Relaxed structures from a DFT study of interstitial Ti at the 90° Shockley partial in Ge (Fd-3m)

They can include metastable forms and reference structures, such as a clean host or a free molecule. Learned potentials proposed many of the starting structures, and made any amorphous part.

The defect in the dipole's cell (Ge576Ti, charge +1, net moment 1 μB), relaxed in r2SCAN:
577
Lattice="19.6782 -19.7375 0.0104 21.9969 19.7375 -0.0297 0 0 16.0607" pbc="T T T"
Ge 20.52 -16.855 0.033
Ge 22.798 -16.016 0.023
Ge 15.741 -13.553 0.029
Ge 22.7 -13.558 0.015
Ge 18.06 -12.732 0.024
Ge 24.978 -12.693 0.008
Ge 10.999 -10.266 0.038
Ge 18.023 -10.265 0.016
Ge 24.948 -10.251 0.001
Ge 13.344 -9.448 0.004
Ge 20.346 -9.449 0.01
Ge 20.373 -6.987 0.007
Ge 15.731 -6.157 0.005
Ge 22.697 -6.165 -0.001
Ge 29.576 -6.196 0.003
Ge 8.61 -6.142 0.016
Ge 8.528 -3.667 0.003
Ge 15.832 -3.688 0.002
Ge 22.8 -3.704 -0.004
Ge 29.609 -3.749 0.007
Ge 3.832 -2.882 0.029
Ge 18.204 -2.879 -0.001
Ge 18.52 -0.426 0.006
Ge 38.346 -0.44 -0.015
Ge 7.675 2.915 -0.002
Ge 21.148 2.872 -0.004
Ge 35.531 2.85 0.039
Ge 14.359 3.018 0.014
Ge 30.608 3.589 0.039
Ge 23.494 3.703 -0.005
Ge 37.84 3.72 0.019
Ge 16.662 3.764 -0.002
Ge 30.647 6.097 0.011
Ge 16.72 6.2 -0.002
Ge 23.605 6.164 -0.004
Ge 19.024 7.011 -0.008
Ge 25.946 6.975 0
Ge 32.982 6.977 0.03
Ge 25.979 9.444 -0.001
Ge 19.043 9.46 -0.008
Ge 14.458 10.25 0.01
Ge 21.35 10.277 -0.008
Ge 28.312 10.259 0.011
Ge 14.432 12.682 0.038
Ge 21.316 12.732 -0.005
Ge 28.288 12.738 -0.001
Ge 16.718 13.506 -0.022
Ge 23.62 13.559 -0.007
Ge 23.526 16.018 -0.004
Ge 18.897 16.829 -0.008
Ge 31.924 -2.997 0.113
Ge 3.519 -0.416 0.101
Ge 1.165 0.419 0.066
Ge 7.95 0.447 0.078
Ge 13.926 0.64 0.274
Ge 32.501 -0.662 0.651
Ge 11.607 0.647 1.306
Ge 34.788 -0.631 1.757
Ge 11.044 2.999 1.841
Ge 12.197 -6.08 1.949
Ge 12.234 -3.576 1.878
Ge 28.785 -0.451 1.929
Ge 24.336 0.407 1.93
Ge 8.717 7.064 1.935
Ge 17.054 -16.855 2.041
Ge 19.347 -16.013 2.036
Ge 19.238 -13.556 2.028
Ge 26.126 -13.529 2
Ge 14.506 -12.788 2.034
Ge 21.54 -12.732 2.02
Ge 14.502 -10.292 2.02
Ge 21.503 -10.275 2.013
Ge 28.376 -10.252 1.976
Ge 16.841 -9.461 2.025
Ge 30.689 -9.501 1.992
Ge 9.831 -9.42 2.044
Ge 23.806 -9.441 2.01
Ge 30.68 -7.082 1.994
Ge 16.874 -6.982 2.024
Ge 23.831 -6.99 2.005
Ge 9.84 -6.915 2.023
Ge 19.218 -6.17 2.016
Ge 26.14 -6.173 1.993
Ge 5.034 -3.693 2.042
Ge 19.323 -3.703 2.016
Ge 26.23 -3.719 1.991
Ge 35.221 -3.021 2.003
Ge 21.671 -2.875 2
Ge 28.542 -2.915 2.02
Ge 14.678 -2.816 1.988
Ge 21.964 -0.421 1.984
Ge 17.493 0.424 2.036
Ge 39.375 0.419 2.012
Ge 4.271 2.884 2.024
Ge 17.719 2.881 2.012
Ge 24.653 2.859 1.988
Ge 34.169 3.545 2.025
Ge 27.046 3.647 1.986
Ge 20.039 3.709 2.007
Ge 6.514 3.767 1.984
Ge 13.273 3.895 1.995
Ge 27.123 6.128 1.996
Ge 34.158 6.067 2.012
Ge 20.142 6.168 2.003
Ge 13.299 6.3 2.005
Ge 29.484 6.922 2.038
Ge 15.609 7.03 2.006
Ge 22.463 6.993 2.004
Ge 29.505 9.429 2.016
Ge 15.611 9.456 2.013
Ge 22.497 9.454 2.005
Ge 17.901 10.281 2.003
Ge 24.819 10.277 2.005
Ge 17.862 12.725 2.003
Ge 24.794 12.744 2.006
Ge 20.15 13.552 2.001
Ge 27.115 13.576 2.009
Ge 20.051 16.003 2.001
Ge 22.33 16.843 1.999
Ge 22.024 19.305 2.016
Ge 32.968 -6.29 2.08
Ge 32.957 -3.867 2.126
Ge 7.356 -2.829 2.05
Ge 15.179 -0.385 2.084
Ge 4.679 0.433 2.108
Ge 31.71 2.76 2.101
Ge 7.091 -0.358 2.207
Ge 31.078 0.354 2.338
Ge 11.743 -0.358 3.61
Ge 11.131 -2.766 3.914
Ge 27.661 0.375 3.925
Ge 35.764 0.355 3.851
Ge 9.889 3.85 3.862
Ge 9.873 6.273 3.918
Ge 20.516 -16.855 4.042
Ge 22.794 -16.013 4.038
Ge 15.73 -13.582 4.033
Ge 22.69 -13.563 4.028
Ge 18.05 -12.75 4.032
Ge 24.977 -12.733 4.018
Ge 11.005 -10.298 4.038
Ge 18.021 -10.283 4.026
Ge 24.935 -10.29 4.013
Ge 20.342 -9.462 4.021
Ge 27.227 -9.474 3.991
Ge 13.334 -9.427 4.018
Ge 20.373 -7 4.017
Ge 27.226 -7.047 3.999
Ge 13.351 -6.922 3.991
Ge 29.535 -6.32 3.996
Ge 22.692 -6.17 4.011
Ge 8.681 -6.054 4.042
Ge 15.713 -6.13 4.03
Ge 29.561 -3.916 4
Ge 36.324 -3.772 4.043
Ge 22.792 -3.712 4.003
Ge 15.788 -3.648 4.035
Ge 8.671 -3.534 4.032
Ge 3.798 -2.89 4.038
Ge 18.183 -2.864 4.027
Ge 25.111 -2.889 3.991
Ge 3.471 -0.427 4.05
Ge 25.346 -0.432 3.974
Ge 38.176 -0.441 3.955
Ge 1.139 0.419 4.033
Ge 20.874 0.417 4.029
Ge 28.157 2.807 4.028
Ge 35.493 2.824 3.995
Ge 14.294 2.907 3.98
Ge 21.165 2.872 4.011
Ge 7.624 3.013 4.018
Ge 16.606 3.711 4.014
Ge 23.516 3.697 4
Ge 37.813 3.688 4.003
Ge 16.697 6.164 4.014
Ge 23.62 6.164 4.005
Ge 32.994 6.93 4.028
Ge 19.005 6.988 4.01
Ge 25.964 6.977 4.003
Ge 12.159 7.066 4.008
Ge 19.031 9.441 4.01
Ge 12.15 9.484 4.011
Ge 26 9.457 4.006
Ge 14.465 10.235 4.026
Ge 21.336 10.27 4.011
Ge 28.339 10.288 4.019
Ge 21.301 12.727 4.011
Ge 28.339 12.787 4.011
Ge 16.712 13.523 4.019
Ge 23.604 13.551 4.009
Ge 23.501 16.009 4.007
Ge 18.893 16.844 4.004
Ge 31.792 -3.026 4.136
Ge 18.502 -0.411 4.083
Ge 14.037 0.445 4.063
Ge 30.596 3.579 4.13
Ge 30.642 6.082 4.076
Ge 14.447 12.653 4.052
Ge 8.056 0.626 4.307
Ge 31.226 -0.669 4.609
Ge 10.364 0.639 5.346
Ge 28.931 -0.664 5.717
Ge 10.924 2.981 5.871
Ge 17.02 -16.869 6.044
Ge 19.322 -16.032 6.046
Ge 19.222 -13.572 6.042
Ge 26.121 -13.516 6.039
Ge 14.553 -12.742 6.039
Ge 21.527 -12.747 6.037
Ge 14.527 -10.264 6.022
Ge 21.488 -10.29 6.031
Ge 28.379 -10.268 5.994
Ge 23.791 -9.464 6.02
Ge 30.679 -9.473 6.026
Ge 16.86 -9.448 6.031
Ge 30.67 -7.054 6.028
Ge 16.89 -6.979 6.025
Ge 23.808 -7.016 6.018
Ge 9.844 -6.941 6.043
Ge 19.231 -6.169 6.024
Ge 26.112 -6.214 6.006
Ge 12.192 -6.093 6.016
Ge 26.165 -3.777 6
Ge 5.017 -3.714 6.032
Ge 19.34 -3.707 6.021
Ge 12.221 -3.589 5.989
Ge 28.465 -3.038 5.975
Ge 21.687 -2.876 6.016
Ge 35.151 -2.917 6.023
Ge 7.317 -2.823 6.025
Ge 21.986 -0.424 6.03
Ge 34.883 -0.449 5.962
Ge 24.322 0.419 6.006
Ge 39.319 0.402 5.981
Ge 4.271 2.896 6.035
Ge 17.704 2.872 6.025
Ge 24.638 2.871 6.019
Ge 13.234 3.742 5.996
Ge 20.035 3.698 6.015
Ge 27.013 3.682 6.018
Ge 34.314 3.669 6.034
Ge 6.521 3.788 6.046
Ge 34.23 6.142 6.028
Ge 13.267 6.187 6.002
Ge 20.14 6.16 6.016
Ge 27.11 6.151 6.022
Ge 8.73 7.039 5.953
Ge 15.573 6.988 6.022
Ge 22.465 6.982 6.013
Ge 15.591 9.428 6.035
Ge 22.496 9.444 6.014
Ge 29.499 9.443 6.036
Ge 17.888 10.258 6.019
Ge 24.818 10.263 6.014
Ge 17.857 12.704 6.021
Ge 24.788 12.73 6.012
Ge 20.141 13.555 6.016
Ge 27.106 13.558 6.015
Ge 20.051 16.013 6.016
Ge 22.333 16.849 6.016
Ge 22.019 19.313 6.004
Ge 9.838 -9.45 6.05
Ge 32.972 -6.288 6.059
Ge 32.943 -3.873 6.093
Ge 14.633 -2.816 6.069
Ge 6.807 -0.386 6.133
Ge 4.505 0.43 6.074
Ge 17.322 0.428 6.093
Ge 31.994 2.793 6.097
Ge 29.466 6.951 6.056
Ge 14.895 -0.348 6.203
Ge 32.577 0.378 6.298
Ge 10.23 -0.391 7.623
Ge 27.958 0.331 7.822
Ge 10.851 -2.804 7.919
Ge 25.524 -0.442 7.95
Ge 9.89 3.839 7.912
Ge 22.691 -13.567 8.044
Ge 24.969 -12.705 8.038
Ge 18.021 -10.271 8.045
Ge 24.935 -10.266 8.031
Ge 13.346 -9.46 8.034
Ge 20.343 -9.453 8.04
Ge 27.234 -9.457 8.002
Ge 13.377 -6.969 8.007
Ge 20.371 -6.99 8.037
Ge 27.242 -7.025 8.014
Ge 15.731 -6.162 8.035
Ge 22.696 -6.168 8.029
Ge 29.543 -6.241 8.031
Ge 8.611 -6.144 8.045
Ge 29.549 -3.811 8.019
Ge 36.293 -3.762 8.022
Ge 8.528 -3.668 8.033
Ge 15.833 -3.692 8.034
Ge 22.8 -3.706 8.028
Ge 18.206 -2.881 8.03
Ge 25.133 -2.885 8.013
Ge 18.523 -0.428 8.037
Ge 38.28 -0.448 8.019
Ge 20.858 0.417 8.015
Ge 35.955 0.359 7.989
Ge 28.216 2.798 7.984
Ge 35.542 2.803 8.026
Ge 7.674 2.915 8.028
Ge 21.15 2.87 8.027
Ge 14.358 3.019 8.044
Ge 30.639 3.562 8.041
Ge 23.497 3.7 8.024
Ge 37.832 3.708 8.031
Ge 16.66 3.765 8.029
Ge 16.719 6.201 8.03
Ge 23.607 6.162 8.026
Ge 9.864 6.26 7.963
Ge 33.004 6.919 8.04
Ge 12.163 7.034 8.004
Ge 19.023 7.009 8.024
Ge 25.948 6.973 8.028
Ge 25.98 9.442 8.028
Ge 12.155 9.454 8.007
Ge 19.043 9.457 8.026
Ge 14.455 10.251 8.041
Ge 21.348 10.28 8.021
Ge 28.313 10.258 8.041
Ge 21.314 12.736 8.018
Ge 28.289 12.737 8.029
Ge 16.702 13.532 8.018
Ge 23.618 13.561 8.02
Ge 23.525 16.02 8.019
Ge 18.879 16.829 8.02
Ge 20.504 -16.86 8.055
Ge 22.785 -16.022 8.051
Ge 15.737 -13.566 8.053
Ge 18.055 -12.737 8.052
Ge 11.011 -10.305 8.062
Ge 31.839 -3.072 8.105
Ge 3.83 -2.881 8.055
Ge 3.504 -0.417 8.117
Ge 1.141 0.414 8.065
Ge 7.952 0.448 8.106
Ge 30.657 6.074 8.051
Ge 14.426 12.683 8.067
Ge 13.925 0.641 8.304
Ge 32.367 -0.738 8.478
Ge 11.606 0.648 9.336
Ge 34.504 -0.535 9.746
Ge 12.233 -3.578 9.908
Ge 11.044 3 9.871
Ge 26.124 -13.531 10.03
Ge 21.5 -10.277 10.044
Ge 28.373 -10.255 10.007
Ge 30.687 -9.502 10.024
Ge 23.803 -9.445 10.041
Ge 30.675 -7.084 10.024
Ge 23.828 -6.993 10.037
Ge 9.843 -6.925 10.047
Ge 19.218 -6.174 10.047
Ge 26.138 -6.18 10.025
Ge 12.197 -6.083 9.978
Ge 19.325 -3.706 10.048
Ge 26.225 -3.725 10.026
Ge 21.674 -2.878 10.033
Ge 35.16 -2.905 10.013
Ge 14.678 -2.817 10.017
Ge 28.769 -0.467 9.985
Ge 21.969 -0.423 10.016
Ge 24.346 0.403 9.959
Ge 39.398 0.417 10.001
Ge 17.718 2.88 10.041
Ge 24.655 2.857 10.017
Ge 34.219 3.494 10.046
Ge 27.049 3.645 10.008
Ge 20.038 3.707 10.035
Ge 6.511 3.766 10.013
Ge 13.273 3.897 10.025
Ge 27.125 6.127 10.023
Ge 20.142 6.165 10.032
Ge 13.298 6.302 10.036
Ge 15.607 7.034 10.038
Ge 22.462 6.994 10.031
Ge 8.716 7.062 9.966
Ge 29.506 9.426 10.045
Ge 15.609 9.461 10.044
Ge 22.497 9.456 10.031
Ge 17.899 10.285 10.031
Ge 24.818 10.278 10.032
Ge 17.859 12.73 10.026
Ge 24.794 12.745 10.032
Ge 20.151 13.549 10.027
Ge 27.114 13.578 10.036
Ge 20.058 15.998 10.013
Ge 22.336 16.841 10.024
Ge 22.04 19.304 10.033
Ge 17.049 -16.863 10.056
Ge 19.343 -16.015 10.067
Ge 19.235 -13.558 10.057
Ge 14.509 -12.808 10.065
Ge 21.538 -12.734 10.051
Ge 14.499 -10.304 10.052
Ge 16.84 -9.469 10.056
Ge 9.836 -9.435 10.062
Ge 16.872 -6.987 10.055
Ge 32.961 -6.283 10.106
Ge 32.941 -3.86 10.125
Ge 5.034 -3.691 10.069
Ge 28.543 -2.937 10.05
Ge 7.355 -2.828 10.078
Ge 15.177 -0.386 10.114
Ge 4.673 0.432 10.125
Ge 17.491 0.423 10.065
Ge 31.719 2.733 10.149
Ge 4.267 2.883 10.05
Ge 34.16 6.042 10.064
Ge 29.486 6.92 10.063
Ge 7.087 -0.357 10.231
Ge 31.114 0.282 10.319
Ge 11.742 -0.358 11.639
Ti 33.683 0.973 11.748
Ge 11.13 -2.766 11.943
Ge 9.889 3.852 11.893
Ge 9.873 6.275 11.949
Ge 24.979 -12.731 12.048
Ge 24.938 -10.288 12.044
Ge 27.23 -9.472 12.023
Ge 13.334 -9.428 12.048
Ge 20.373 -7.002 12.049
Ge 27.229 -7.045 12.032
Ge 13.35 -6.922 12.021
Ge 29.54 -6.318 12.031
Ge 22.693 -6.171 12.044
Ge 29.565 -3.914 12.039
Ge 22.794 -3.714 12.038
Ge 36.305 -3.734 12.021
Ge 25.117 -2.892 12.029
Ge 38.389 -0.474 12.03
Ge 25.345 -0.436 12.011
Ge 36.058 0.323 11.954
Ge 27.662 0.385 11.968
Ge 14.294 2.907 12.009
Ge 21.162 2.871 12.038
Ge 7.623 3.015 12.047
Ge 16.605 3.711 12.044
Ge 23.511 3.699 12.026
Ge 37.849 3.673 12.049
Ge 16.697 6.165 12.043
Ge 23.618 6.166 12.032
Ge 19.005 6.986 12.037
Ge 25.962 6.98 12.028
Ge 12.161 7.07 12.04
Ge 19.032 9.439 12.034
Ge 12.152 9.489 12.043
Ge 25.999 9.459 12.033
Ge 21.337 10.268 12.039
Ge 28.338 10.293 12.044
Ge 21.305 12.725 12.037
Ge 28.337 12.79 12.038
Ge 16.712 13.548 12.033
Ge 23.607 13.55 12.038
Ge 23.505 16.007 12.034
Ge 18.912 16.8 12.035
Ge 20.519 -16.853 12.072
Ge 22.797 -16.011 12.068
Ge 15.728 -13.588 12.071
Ge 22.693 -13.561 12.058
Ge 18.052 -12.755 12.066
Ge 11.003 -10.293 12.066
Ge 18.019 -10.286 12.059
Ge 20.342 -9.464 12.052
Ge 8.681 -6.055 12.066
Ge 15.713 -6.131 12.06
Ge 15.787 -3.649 12.064
Ge 8.67 -3.534 12.058
Ge 3.801 -2.89 12.067
Ge 18.182 -2.865 12.056
Ge 3.482 -0.426 12.075
Ge 18.498 -0.411 12.111
Ge 1.156 0.422 12.053
Ge 14.036 0.445 12.093
Ge 20.87 0.416 12.056
Ge 28.146 2.814 12.06
Ge 30.639 6.086 12.106
Ge 32.989 6.935 12.065
Ge 14.465 10.248 12.058
Ge 14.447 12.672 12.081
Ge 31.807 -3.046 12.162
Ge 35.494 2.901 12.153
Ge 30.59 3.575 12.164
Ge 8.052 0.626 12.335
Ge 31.277 -0.691 12.676
Ge 10.361 0.638 13.375
Ge 28.937 -0.627 13.768
Ge 10.923 2.98 13.901
Ge 28.386 -10.26 14.026
Ge 26.125 -6.201 14.039
Ge 12.191 -6.09 14.045
Ge 26.187 -3.761 14.039
Ge 12.22 -3.587 14.018
Ge 28.497 -3.013 14.018
Ge 21.685 -2.875 14.047
Ge 35.188 -2.925 14.043
Ge 34.991 -0.453 14.033
Ge 24.308 0.423 14.034
Ge 24.627 2.875 14.046
Ge 13.234 3.741 14.026
Ge 20.035 3.699 14.044
Ge 26.997 3.691 14.047
Ge 13.267 6.186 14.031
Ge 20.14 6.161 14.044
Ge 27.103 6.159 14.049
Ge 8.734 7.045 13.984
Ge 22.465 6.983 14.042
Ge 22.497 9.445 14.044
Ge 17.89 10.257 14.04
Ge 24.819 10.263 14.044
Ge 17.861 12.705 14.031
Ge 24.789 12.73 14.042
Ge 20.15 13.544 14.048
Ge 27.106 13.558 14.045
Ge 22.345 16.845 14.047
Ge 17.047 -16.86 14.101
Ge 19.345 -16.021 14.083
Ge 19.233 -13.563 14.077
Ge 26.125 -13.512 14.07
Ge 14.559 -12.728 14.077
Ge 21.537 -12.739 14.069
Ge 14.53 -10.252 14.054
Ge 21.495 -10.282 14.063
Ge 23.799 -9.456 14.051
Ge 30.686 -9.463 14.059
Ge 9.833 -9.438 14.077
Ge 16.863 -9.442 14.063
Ge 16.891 -6.974 14.056
Ge 23.818 -7.007 14.051
Ge 30.681 -7.041 14.062
Ge 9.841 -6.934 14.07
Ge 32.983 -6.269 14.098
Ge 19.232 -6.167 14.055
Ge 32.964 -3.844 14.137
Ge 5.017 -3.713 14.064
Ge 19.338 -3.706 14.051
Ge 7.318 -2.824 14.055
Ge 14.632 -2.815 14.098
Ge 21.976 -0.422 14.057
Ge 4.505 0.43 14.108
Ge 17.32 0.428 14.122
Ge 39.433 0.425 14.056
Ge 31.99 2.833 14.15
Ge 4.274 2.898 14.065
Ge 17.704 2.872 14.053
Ge 6.524 3.791 14.076
Ge 34.293 3.769 14.135
Ge 34.216 6.223 14.094
Ge 15.573 6.99 14.051
Ge 29.457 6.963 14.081
Ge 15.592 9.43 14.062
Ge 29.495 9.453 14.061
Ge 20.065 15.998 14.054
Ge 22.095 19.315 14.052
Ge 6.807 -0.386 14.164
Ge 14.894 -0.347 14.232
Ge 32.66 0.398 14.41
Ge 10.229 -0.391 15.654
Ge 27.928 0.349 15.864
Ge 9.891 3.838 15.942
Ge 27.25 -9.435 16.033
Ge 13.377 -6.961 16.037
Ge 27.268 -6.995 16.046
Ge 36.326 -3.797 16.037
Ge 25.132 -2.879 16.043
Ge 10.851 -2.803 15.95
Ge 25.505 -0.435 15.973
Ge 20.853 0.42 16.045
Ge 36.044 0.412 16.025
Ge 28.197 2.814 16.01
Ge 9.866 6.26 15.993
Ge 12.164 7.033 16.034
Ge 12.158 9.453 16.038
